Hf2ZrSn2Se10 (P-1), neutral Sn vacancy, 30-atom cell by HSE06+D3(BJ) -> density of states within about 0.4 eV of the Fermi level 0.327 states/eV per atom
Al8C3N4 (R-3m, No. 166) by OFR2 -> density of states within about 0.4 eV of the Fermi level 0.089 states/eV per atom
Nb14WZn (P4/mmm, No. 123), H(i)^0 center, 32-atom host supercell by vdW-DF3-opt1 -> density of states within about 0.4 eV of the Fermi level 1.018 states/eV per atom
Hf3Ti2Se9Te (P3m1), neutral H interstitial, 45-atom cell by SG4 -> density of states within about 0.4 eV of the Fermi level 0.300 states/eV per atom
InSnSb (P6_3mc, No. 186) by r²SCAN -> density of states within about 0.4 eV of the Fermi level 0.385 states/eV per atom
In7N3P3As (Cm, No. 8), Si(In) center (site 1 of 7), doped with 14.3% silicon by HSE06 -> density of states within about 0.4 eV of the Fermi level 0.134 states/eV per atom
Cr2Ni13 (P-1, No. 2), V(Ni)^0 center (site 5 of 7), 30-atom host supercell by PBEsol (remark: doubtful) -> density of states within about 0.4 eV of the Fermi level 1.564 states/eV per atom, spin polarisation near the Fermi level 0.10 %, net spin moment of the cell 0.339 μB, largest spin moment on one atom 0.847 μB
L12 VCo3, Pt(V) center, 1 of 8 replaced by PBEsol -> density of states within about 0.4 eV of the Fermi level 1.208 states/eV per atom
InBi (P4/nmm) by LDA -> density of states within about 0.4 eV of the Fermi level 0.316 states/eV per atom
Mg3Sc3Rh2 (P-62m, No. 189), Lu(Sc) center, 1 of 9 replaced by HSE06 -> density of states within about 0.4 eV of the Fermi level 0.516 states/eV per atom
Ba2Au (I41/amd), Ni substituting for Au, 1 in 8 by PBEsol -> density of states within about 0.4 eV of the Fermi level 0.827 states/eV per atom
Sr2CaTaO6 (P2_1/c, No. 14), Ba(Ca) center, 1 of 4 replaced by vdW-DF-cx -> density of states within about 0.4 eV of the Fermi level 0.773 states/eV per atom
ordered Sn0.25Ge0.3125Si0.4375 (Cm, No. 8), Ge(Si)^0 center (site 3 of 7), 32-atom host supercell by PBEsol -> density of states within about 0.4 eV of the Fermi level 0.093 states/eV per atom
NbWTi4Si2C8 (Pm, No. 6) by r2SCAN+SOC -> density of states within about 0.4 eV of the Fermi level 0.296 states/eV per atom
zeta′-Au5Sn, Be(Au) center (next to 10 Au and 2 Sn), 1 of 20 replaced by HSE03 -> density of states within about 0.4 eV of the Fermi level 0.239 states/eV per atom
Ba9Bi2AsO3 (P-3m1) by SCAN+rVV10 -> density of states within about 0.4 eV of the Fermi level 0.529 states/eV per atom
La2Ag3InAl4 (P-4m2, No. 115) by HISS -> density of states within about 0.4 eV of the Fermi level 0.362 states/eV per atom
Fe2B2O5 (P-1, No. 2), Si(B) center (site 1 of 2), 1 of 8 replaced by PBEsol -> density of states within about 0.4 eV of the Fermi level 0.157 states/eV per atom, spin polarisation near the Fermi level -99.78 %, net spin moment of the cell 31 μB, largest spin moment on one atom 3.421 μB
In4NAs2Sb (R3m, No. 160), H(i)^0 center, 32-atom host supercell by r²SCAN -> density of states within about 0.4 eV of the Fermi level 0.122 states/eV per atom
BaOsBiO6 (P312, No. 149), O(i)^0 center, 27-atom host supercell by HSE06 -> density of states within about 0.4 eV of the Fermi level 0.114 states/eV per atom, spin polarisation near the Fermi level 89.18 %, net spin moment of the cell 1 μB, largest spin moment on one atom 0.221 μB
Pt5Ag6 (Cm, No. 8) by HSE06 -> density of states within about 0.4 eV of the Fermi level 0.353 states/eV per atom
Ba3Al5 (P6_3/mmc, No. 194), In(Al) center (3-fold site), 1 of 20 replaced by r2SCAN+SOC -> density of states within about 0.4 eV of the Fermi level 0.427 states/eV per atom
Hf3Rh2Al3 (P-62m) by optB88-vdW -> density of states within about 0.4 eV of the Fermi level 0.514 states/eV per atom
Pt7Cu (Fm-3m, No. 225), Ga(Cu) center, 1 of 4 replaced by HSE12s -> density of states within about 0.4 eV of the Fermi level 0.823 states/eV per atom
Ni2Au3CuSn6 (P-31m), Zn substituting for Au (next to 2 Ni and 6 Sn), 1 in 9 by PBEsol -> density of states within about 0.4 eV of the Fermi level 0.399 states/eV per atom
HfCrSi (Pnma, No. 62), Ta(Hf) center, 1 of 8 replaced by r²SCAN -> density of states within about 0.4 eV of the Fermi level 0.615 states/eV per atom
ZrBi (P2_13, No. 198), Zr(i)^0 center, 32-atom host supercell by BEEF-vdW -> density of states within about 0.4 eV of the Fermi level 0.609 states/eV per atom
Pt9AuCu2 (P4/mmm, No. 123), V(Pt)^0 center (site 1 of 4), 48-atom host supercell by HSE06 -> density of states within about 0.4 eV of the Fermi level 0.584 states/eV per atom
Ta4NbMo3 (Pmmm, No. 47), Nb(Ta)^0 center (next to 6 Mo, 2 Nb and 6 Ta), 32-atom host supercell by PBEsol -> density of states within about 0.4 eV of the Fermi level 0.916 states/eV per atom
Sc3Pd2In4 (P-6, No. 174), Sc(In)^0 center (9-fold site), 27-atom host supercell by LAK -> density of states within about 0.4 eV of the Fermi level 0.505 states/eV per atom
ordered NbAs0.25P0.75 (Cm, No. 8), Te(As) center (site 1 of 2), 1 of 4 replaced by HISS (remark: doubtful: the average over energy may be far from the value at the Fermi level itself, and can even change the other way) -> density of states within about 0.4 eV of the Fermi level 0.218 states/eV per atom
Ca2YAu3 (C2/m, No. 12), La(Y) center, 1 of 4 replaced by r²SCAN -> density of states within about 0.4 eV of the Fermi level 0.580 states/eV per atom